DFT results

[PET-MAD-S 1.6 (machine-learned potential)] cubic Li7P (Fm-3m): bulk modulus = 27 GPa
[PBEsol] trigonal SnHgS2 (P-3m1): formation energy = -0.28 eV per atom
[PET-OMat-S (machine-learned potential)] K2V2Br5Cl (Amm2), on the lattice of Rb2V2Br5Cl: lowest optical phonon at the zone centre (negative if imaginary) = -34.20 cm⁻¹
[TPSS] cubic YScCuIn (F-43m): density of states within about 0.2 eV of the Fermi level = 0.884 states/eV per atom, mean Fermi velocity = 2.281 10⁵ m/s
[HSE06] CdAlSiN3 (P21), +3% biaxial strain in the (100) plane: lattice constant a = 5.527 Å, lattice constant b = 5.201 Å, lattice constant c = 5.526 Å, density = 4.934 g/cm³, mean distance to the nearest neighbour = 1.861 Å, shortest distance from Al to its first shell of neighbours = 1.885 Å
[PBEsol] scheelite-type zirconium orthogermanate, (001) biaxial strain, ε∥ = +1.5%, ε⊥ = 0: calculated smallest direct gap = 3.760 eV
[revTPSS] Ti3ZnN (Pm-3m): volume = 13.6 Å³ per atom
[AM05] hexagonal CdMoN2 (P63mc) (remark: doubtful: it includes the strain energy of another functional's geometry): formation energy = -0.33 eV per atom
[HSE06+D3(BJ)] trigonal ordered NbTe0.5Se1.5 (P3m1): formation energy = -0.86 eV per atom
[vdW-DF-C09] orthorhombic CrNi5 (Cmmm): density of states within about 0.2 eV of the Fermi level = 1.587 states/eV per atom, spin polarisation near the Fermi level = 30.11 %, largest spin moment on one atom = 1.515 μB
[PBEsol] β-NaFeO2-type magnesium silicon nitride, (100) plane strained biaxially by +0.75%: energy relative to the unstrained cell = 1.284 meV/atom, mean in-plane stress, positive in tension = 2.558 GPa
[PBEsol] Sn2PbSiO8 (Imm2): formation energy = -1.68 eV per atom
[rSCAN] rhombohedral YAl2CNO (R-3m): hole mass (harmonic mean over directions) = 0.453 m_e
[r2SCAN] hexagonal ordered Si0.5Sn0.5 (P63mc), (0001) plane strained biaxially by -1% (remark: without LO-TO splitting): highest zone-center phonon = 357 cm⁻¹
[PBEsol] KLiCdTe2 (I-4m2): calculated band gap = 1.34 eV
[LDA] tetragonal Al2GeS (I-42d), (110) plane strained biaxially by -0.5%: volume = 21.0 Å³ per atom